aqueous cleavage of the Al-N bond of Al(OH)2(H2O)-NHAl(OH)2(H2O) (a cluster model of AlN) by H2O2 (keeping its O-O bond), with 3 extra explicit water molecules and 1 M etchant, route where the new group first attaches to the metal by LC-ωPBE-D3(BJ)/SMD//B3LYP-D4 (remark: this method missed its lab check; the change with temperature is unreliable; the metal has fewer neighbors than in many solids, so may react far more easily than its film; the metal may hold too few waters; ωB97M-V's barriers on metals are below measured ones; forms with a further bridge, which can be much lower, were left out) => decadic logarithm of the Eyring–Polanyi rate per bond in s⁻¹ at 80 °C with etchant at 1 mol dm⁻³ 1.7
amorphous In-Ga-O with In:Ga = 1:1, O atom (bonded to 3 Ga at 1.81 to 1.94 Å), defect-free quenched configuration #2 by LAK on r2SCAN geometries (remark: such values missed their lab check; a learned potential made the glass) => ¹⁷O quadrupole coupling constant (C_Q) 5.45 MHz
an isolated pair of neutral Cd and Os atoms, lowest electronic state found, spin-unrestricted by scalar-relativistic r2SCAN (remark: spin-contaminated, so the true ground state's may differ) => Nα − Nβ at R = 0.5 Å 0.00, Nα − Nβ at R = 0.6 Å 0.00, Nα − Nβ at R = 1.5 Å 0.00
gaseous HfMe4⁺, doublet, cation of: tetramethylhafnium by ωB97X-D3(BJ) => vibrational zero-point energy 3.654 eV
(0001)-oriented β-Si3N4 surface exposing 6.0 Si-H sites/nm² and 6.0 NH sites/nm², reaction Si-H* + SiMe3(NMe2) → Si-NMe2* + SiHMe3 (SiMe3(NMe2) = (dimethylamino)trimethylsilane), surface cell area 1.50 nm², p = 10 Pa by transition-state theory on ωB97M-V//r2SCAN+rVV10 (remark: r2SCAN+rVV10 missed its lab check on sticking probabilities; with estimated vibrations) => base-10 logarithm of the per-site net rate in s⁻¹ at 150 °C, assuming no competing reactions -22.6, base-10 logarithm of the per-site net rate in s⁻¹ at 250 °C, assuming no competing reactions -18.9, base-10 logarithm of the per-site net rate in s⁻¹ at 350 °C, assuming no competing reactions -16.4, base-10 logarithm of the per-site net rate in s⁻¹ at 450 °C, assuming no competing reactions -14.5
oxidative attack of peracetic acid on the Si–Ge bond of Si(GeH3)2(OH)–GeH3 (a cluster mimicking SiGe) in aqueous medium, with 3 extra water molecules treated explicitly, 1 mol L⁻¹ etchant, oxidation via a multistep mechanism by r2SCAN-D4/SMD//B3LYP-D4 (remark: this method missed its lab check) => Gibbs energy change ΔG for forming the prereaction complex from the separated reactants at 25 °C 17.7 kJ mol⁻¹, Gibbs activation energy ΔG‡ of TS1 measured from the separate reactants (2 H transfers with formation of the Si-O bond, 25 °C) 66.8 kJ mol⁻¹, free energy of the adduct intermediate relative to the isolated reactants at 25 °C 56.6 kJ mol⁻¹, TS2 free energy at 25 °C referenced to infinitely separated reactants (Ge-O bond making, Si-Ge and O-O bond breaking) 48.8 kJ mol⁻¹, G(product complex) − G(separated reactants) at 25 °C -422.9 kJ mol⁻¹
low-density a-InGaZnO4 (ρ = 5.53 g/cm³), O atom (neighbours Ga at 1.93 Å (which has 4 O), Zn at 2.01 Å (4 O), Zn at 2.08 Å (4 O), In at 2.18 Å (5 O); 2.56 Å from the defect) at an O vacancy holding two H (charge 0; as two H on metals; the missing O was bonded to 3 In and 1 Ga; nearest metals Ga at 1.9 Å, In at 2.3 Å, In at 2.4 Å, In at 2.8 Å and In at 3.6 Å) by HSE06 on r2SCAN geometries (remark: such values missed their lab check; a learned potential made the glass; includes a lasting rearrangement of the glass; the sign means little, as η is near 1) => ¹⁷O quadrupole coupling constant (C_Q) -2.36 MHz, EFG asymmetry parameter η 0.95
amorphous In-Ga oxide (In:Ga = 3:1), H atom (neighbours In at 1.70 Å (which has 4 O), In at 2.03 Å (4 O); nearest O at 2.30 and 2.52 Å) at an O vacancy holding one H (charge -1; as H on metal; the missing O was bonded to 4 In; nearest metals Ga at 1.6 Å, In at 2.2 Å, In at 2.3 Å, In at 2.6 Å and In at 3.7 Å) by r²SCAN (remark: such values missed their lab check, which had only other elements; a learned potential made the glass; it may ionize in a larger cell; metals trap two of the electrons, and in HSE06 such forms are almost never as stable as charge +1) => ²H C_Q 0.083 MHz, EFG asymmetry parameter η 0.14
tetragonal polymorph of ZrO2 (P42/nmc) with titanium replacing 6.25% of the host cations, epitaxially strained to the (111) plane of the polar phase at +1% biaxial strain, in its own lowest-energy orientation, single Zr30Ti2O64 SQS by r2SCAN+rVV10 => effective coordination of Ti atoms 4.7, mean bond distance of Ti to its bonded neighbours 1.925 Å, effective coordination of Zr atoms 6.4, mean bond distance of Zr to its bonded neighbours 2.141 Å, effective coordination of O atoms 3.1, mean bond distance of O to its bonded neighbours 2.123 Å
zinc oxide ZnO, substitutional C on the Zn site (CZn), charge state +2, off-center C, free-carrier scattering neglected, defect concentration 1×10²⁰ cm⁻³, directionally averaged by HSE06 (partly with r2SCAN force constants) + T-matrix and Boltzmann transport (remark: the same calculation in r2SCAN missed its lab check on dopants that give free carriers; the defect's scattering is probably a little low; rough, as an atom is too loosely held to be harmonic) => reduction in lattice thermal conductivity at 300 K 69 %, 1/κ_defective − 1/κ_pristine at 300 K 41 m K/kW
dissociation step *Al(CH3)2Cl → *Al(CH3)Cl + *CH3 on the (110) facet of IrAl terminated by both Al and Ir by optB88-vdW//rev-vdW-DF2 (remark: this method puts whole depositions too far uphill) => reaction energy relative to isolated adsorbed species, without coadsorbate interactions -0.23 eV
B32 TlNa, r2SCAN lattice parameters and atomic positions by LAK (remark: the lattice has imaginary phonons at 295 K in one or more functionals) => average carrier speed at the Fermi level 7.75 ×10⁵ m/s
2H-MoSe2 (space group P63/mmc) with Re replacing 2% of the Mo atoms (3.2×10²⁰ cm⁻³), bulk layered host at its undoped r2SCAN+rVV10 lattice constants, regularly spaced neutral dopants, without spin-orbit effects by r2SCAN on r2SCAN+rVV10 geometries (remark: the same calculation in HSE06 missed its lab check) => m*_opt ∥ c (undoped host, rigid bands, same n) 0.583 m_e, basal-plane (⊥ c) electron conductivity mass of the pristine host under equivalent rigid-band n-type doping 0.670 m_e
amorphous HfO2 with 6.7 OH per nm², carrying the product of O-H* + Ru(EtCp)2 → O-Ru(EtCp)* + EtCpH, H2 adsorbed, 1.19 nm² cell, gas at 10 Pa by transition-state theory on rev-vdW-DF2//r2SCAN+rVV10 (remark: not checked against measurements; one patch of a glass that a learned potential made; the adsorbed molecule has a nearly broken bond; the reference surface relaxed to a lower form) => common logarithm of the fraction of sites occupied by the intact molecule at equilibrium at 250 °C, disregarding reactions -9.5
amorphous In-Ga-Zn oxide (In:Ga:Zn = 3:1:2), In atom (bonded to 6 O; 3.06 Å from the defect) at interstitial H (charge +1; as a hydroxyl; nearest metals In at 2.6 Å, In at 2.6 Å, In at 2.7 Å, Ga at 2.8 Å and Ga at 2.9 Å) by r²SCAN (remark: not checked against measurements; a learned potential made the glass; without the cell's charged background, about 0.2 eV higher per unit of positive charge; with the core hole its sign may differ) => initial-state In 1s binding energy relative to the average for indium in the defect-free film 0.14 eV, defect-induced initial-state shift in the In 1s binding energy of the same atom 0.12 eV
amorphous In-Ga-Zn-O (In:Ga:Zn = 1:3:6), O atom (bonded to 4 Zn; 3.56 Å from the defect) at an O vacancy (charge +2; the missing O was bonded to 1 Ga and 3 Zn; nearest metals Zn at 2.1 Å, Ga at 2.3 Å, Zn at 2.5 Å, Zn at 2.6 Å and Zn at 3.1 Å) by r²SCAN (remark: not checked against measurements; a learned potential made the glass; includes a lasting rearrangement of the glass; without the cell's charged background, about 0.2 eV higher per unit of positive charge; with the core hole its sign may differ) => initial-state O 1s binding energy relative to the average for oxygen in the defect-free film -0.12 eV, defect-induced initial-state shift in the O 1s binding energy of the same atom -0.23 eV
the gas-phase protolysis SiH3N(CH3)2 + N2H4 → SiH2(N(CH3)2)(NHNH2) + H2 by transition-state theory with Eckart tunneling on CCSD(T)//ωB97X-D3(BJ) (remark: the same calculation in ωB97M-V missed its lab check on rates) => log10 of the bimolecular rate constant in cm³/(molecule·s) at 100 °C (high-pressure limit) -33.8, log10 of the bimolecular rate constant in cm³/(molecule·s) at 200 °C (high-pressure limit) -30.0, log10 of the bimolecular rate constant in cm³/(molecule·s) at 300 °C (high-pressure limit) -27.3, log10 of the bimolecular rate constant in cm³/(molecule·s) at 400 °C (high-pressure limit) -25.4
the reaction ring-C6* → chain-C6* on Ir(111), chain-C6: a chain of bare carbon atoms, ring-C6: a ring of bare carbon atoms by r2SCAN+rVV10//rev-vdW-DF2 (remark: not checked against measurements) => reaction energy relative to isolated adsorbed species, without coadsorbate interactions 0.26 eV
H-atom loss on electron ionization of gaseous SiH(NiPr2) (products: Si(NiPr2)⁺ + H + 2 e⁻) by r2SCAN-D4//ωB97X-D3(BJ) (remark: not checked against measurements) => thermodynamic energy threshold E_thr at 0 K 9.02 eV
AlH(Me-amd) adsorbed on Al-terminated RuAl(100), Me-amd: N,N'-dimethylacetamidinate by optB88-vdW//rev-vdW-DF2 (remark: the same calculation in rev-vdW-DF2 missed its lab check; some starts fell apart, so it may be short-lived) => formation energy referenced to solid Al and gas-phase CH4, NH3 and H2 2.11 eV
exchange reaction ZnCl2(g) + AlH3(g) → ZnHCl(g) + AlH2Cl(g) by ωB97X-D3(BJ) => r(Zn–Cl) of the reacting bond in the first reactant 2.08 Å, Zn–Cl Mayer bond order in the first reactant (reacting bond) 1.10, q(Zn) (Hirshfeld, reactant 1) 0.56 e, length of the reacting Al–H bond in the second reactant 1.59 Å, MBO of the reacting Al–H bond in reactant 2 0.95, net atomic charge of Al in the second reactant from Hirshfeld analysis 0.49 e
Ta_Hf point defect in suspended monolayer 1T-HfS2 by r2SCAN+rVV10 (remark: such values missed their lab check) => (1+/0) defect level above the top of the valence band 1.15 eV, (1+/0) defect level below the bottom of the conduction band 0.47 eV, (+1/0) charge transition level relative to the vacuum level -5.56 eV, (0/1-) defect level above the top of the valence band 1.64 eV, (0/1-) defect level below the bottom of the conduction band -0.01 eV, (0/-1) charge transition level relative to the vacuum level -5.07 eV
wurtzite CoO(0001) with 5.7 bridging OH per nm² (a model of cobalt's native oxide), reaction O-H* + Hf(NEtMe)4 → O-Hf(NEtMe)3* + HNEtMe (Hf(NEtMe)4 = tetrakis(ethylmethylamido)hafnium), 1.40 nm² cell, gas at 10 Pa by transition-state theory on HSE06-D3(BJ)//r2SCAN+rVV10 (remark: r2SCAN+rVV10 missed its lab check on sticking probabilities) => log10 of the reverse rate constant in s⁻¹ at 250 °C 4.8, log10 of the reactive sticking coefficient at 250 °C 0.0
hydrogenated amorphous silicon carbide (SiC:H) with 42% H (modelled as Si40C44H60), one H2 molecule, at one cell's lowest site, centred 2.37 Å from the nearest atom of the undisturbed glass, closest contact H to H 2.32 Å, at rest by r2SCAN+rVV10 (remark: the glass is a bond-switching model) => net charge of the molecule from Bader analysis 0.00 e, bond length of the molecule 0.747 Å, largest single-atom displacement of the glass network 0.03 Å, glass deformation energy E_def 0.00 eV
low-cristobalite SiO2(101) (single-silanol coverage: 4.9 nm⁻²), band of the O-H stretch of OH bonded to Hf and Si (one mode per cell) at the reacting site after the step Hf-O-H* + SiCl4 → Hf-O-SiCl3* + HCl (earlier: HfCl4 binds at O-H and loses Cl as HCl, then H2O replaces the grafted group's Cl with OH, releasing HCl (three times)), cell area 1.6 nm² by PBEsol (remark: such values missed their lab check in r2SCAN+rVV10; the product may have lower forms) => harmonic wavenumber 3544 cm-1
otherwise unpassivated GaN(10-10) surface, reaction C2H5* → H* + C2H4(g) (β-hydride elimination; the group's β H atom goes to a surface Ga atom that is two bonds from its site) at two bonded surface atoms (Ga-C2H5 and N-H), 1.32 nm² surface cell by transition-state theory on r2SCAN+rVV10 (remark: not checked against measurements; the products lie above the transition state) => log10 of the rate constant in s⁻¹ at 700 °C 5.9, log10 of the rate constant in s⁻¹ at 900 °C 7.2, log10 of the rate constant in s⁻¹ at 1100 °C 8.0
amorphous Si2N2O (1.7 NH2/nm², 3.4 OH/nm², 3.4 NH/nm²), reaction O-H* + MoF6 → O-MoF5* + HF, 1.18 nm² supercell by optB88-vdW//r2SCAN+rVV10 (remark: not checked against measurements; its edge-sharing tetrahedra may be unusually reactive; one patch of a glass that a learned potential made; the slab has a lower form) => ΔE_rxn (separated reactants → adsorbed products) -1.23 eV, energy of the separated products relative to the separated reactants -0.65 eV, desorption energy of the gaseous by-product 0.58 eV
gas-phase dissociative ionization e⁻ + GaMe(NH2)2 → GaMe(NH2) + NH2⁺ + 2 e⁻ by CCSD(T)//ωB97X-D3(BJ) (remark: not checked against measurements) => thermodynamic energy threshold E_thr at 0 K 15.07 eV
gas-phase dissociation WF5(NEtMe) → WF4(NEtMe) + F by r2SCAN-D4//ωB97X-D3(BJ) (remark: not checked against measurements) => bond cleavage energy at 0 K 4.85 eV
polar orthorhombic (Pca21) Hf0.5Zr0.5O2 with Y on 6.25% of the cation sites and Ta on 6.25% of the cation sites, stress-free, one quasi-random Hf14Zr14Y2Ta2O64 cell, uniform polarization reversal with the polar and spacer layers swapping roles by HSE06 on r2SCAN+rVV10 geometries (remark: not checked against measurements; may be too low, as this method's own top may lie elsewhere; another path to the same state is lower) => barrier height for polarization switching 38.3 meV per formula unit
polar orthorhombic (Pca21) HfO2 with Ca on 3.12% of the cation sites and compensating vacancies on 1.56% of the O sites, (111) film, +1% biaxial strain, Hf31CaO63 SQS cell, homogeneous polarization switching with polar and spacer layers interchanged by PBEsol (remark: not checked against measurements) => energy difference between the reversed and initial states at fixed dopant positions 14.4 meV per formula unit, half the switched polarization along c 48.6 μC/cm²
interstitial oxygen in a monoclinic ZrO2(010) stack between TiN(001) electrodes, enriched by 5.5 O per nm², in m-ZrO2, 10.4 Å from the electrode surface plane at interface 1, areal density 9.2×10¹³ cm⁻² by HSE06 (remark: one site in one model; the defect moves or rebonds away from this site; a lone defect's would differ; only one void was searched; not checked against measurements) => E_f at the electrode's EF (O2 molecule reference) -0.35 eV